monoclinic hafnium oxide, substitutional F on the O site adjacent to substitutional Sc on the Hf site, q = +1, S = 1/2, 3-fold coordinated O site with a mean Hf–O distance of 2.08 Å, approximate C1 symmetry; PBEsol on HSE06 geometries; total fluorine spin population: 0.01 electrons; total hafnium spin population: -0.05 electrons; total oxygen spin population: 1.04 electrons; total scandium spin population: -0.01 electrons